Computed values

a-InGaZnO (In:Ga:Zn = 5:1:3) with one O atom replaced by Cl, fourfold O site in the pristine host, with Zn at 2.10 Å and In at 2.10, 2.12 and 2.33 Å by hybrid DFT (HSE06) (remark: a learned potential made the glass; not checked against measurements; one site in one model; includes a lasting rearrangement of the glass) → reaction energy of filling the O vacancy (negative if favourable) (from ½Cl2, charge 0 when empty and +1 when filled, Fermi level at the conduction band minimum) -2.04 eV, reaction energy of filling the O vacancy (negative if favourable) (from ½Cl2, charge +2 when empty and +1 when filled, Fermi level at the conduction band minimum) -1.60 eV
amorphous gallium zinc oxide (1:1 Ga:Zn) with one O replaced by F, O site, d(O–Ga) = 1.85, 1.89 Å and d(O–Zn) = 2.12, 2.25 Å in the pristine structure by DD-PBE0 (remark: a learned potential made the glass; not checked against measurements; one site in one model) → reaction energy of filling the O vacancy (negative if favourable) (from ½F2, charge 0 when empty and +1 when filled, Fermi level at the conduction band minimum) -3.59 eV, reaction energy of filling the O vacancy (negative if favourable) (from ½F2, charge +2 when empty and +1 when filled, Fermi level at the conduction band minimum) -5.67 eV
Cl on O's site in amorphous In-Zn oxide (In:Zn = 1:3), at an O site originally bonded to Zn at 2.02 Å, In at 2.11 Å, In at 2.11 Å, In at 2.45 Å by DFT (r2SCAN) (remark: a learned potential made the glass; not checked against measurements; one site in one model) → reaction energy of filling the O vacancy (negative if favourable) (from ½Cl2, charge +2 when empty and +1 when filled, Fermi level at the conduction band minimum) -0.80 eV
N on O's site in amorphous Ga-Zn oxide (Ga:Zn = 2:1), at an O site originally bonded to Ga at 1.82 Å, Ga at 1.95 Å, Zn at 1.98 Å by DFT (r2SCAN) (remark: a learned potential made the glass; not checked against measurements, and a related check on crystals missed; one site in one model) → reaction energy of filling the O vacancy (negative if favourable) (from ½N2, charge 0 when empty and -1 when filled, Fermi level at the conduction band minimum) -0.08 eV, reaction energy of filling the O vacancy (negative if favourable) (from ½N2, charge +2 when empty and -1 when filled, Fermi level at the conduction band minimum) -0.42 eV